Computed values

Calculations on Al substituting for Ni at the (011) twin boundary in MnP-type NiSi (substituting on the most open Ni site, one solute atom per 0.66 nm²) with r²SCAN (remark: not checked against measurements) yield an energy change on moving the solute from a substitutional site in bulk NiSi to the segregation site of -0.68 eV.